[transition-state theory on r2SCAN+rVV10] Ge(111), with one H on each top Ge atom, etch step (*Ge)SiF3 + HCl(g) → *GeH + SiClF3(g) (HCl breaking the last Si-Ge back bond), 1.25 nm² cell (remark: this method missed its lab check on barriers): log₁₀[r(1 Torr, 25 °C)/s⁻¹] for reaction from the gas phase (r per free site) = -18.1, log₁₀[r(1 Torr, 250 °C)/s⁻¹] for reaction from the gas phase (r per free site) = -9.2, log₁₀[r(1 Torr, 600 °C)/s⁻¹] for reaction from the gas phase (r per free site) = -4.3, base-10 logarithm of the first-order rate constant in s⁻¹ for reaction of the adsorbed reactant at 25 °C = -11.9, base-10 logarithm of the first-order rate constant in s⁻¹ for reaction of the adsorbed reactant at 250 °C = -1.9
[DFT (r2SCAN)] zirconium diboride (space group P6/mmm, no. 191), substitutional vanadium impurity at the zirconium site, chemical potentials bounded by the elemental phases or spontaneous vacancy formation, competing compounds not considered (remark: not checked against measurements; may not be converged with the cell's size): defect formation energy of dissolved V, Zr-rich chemical potentials, bulk V reference = 1.87 eV, defect formation energy of dissolved V, B-rich chemical potentials, bulk V reference = -1.33 eV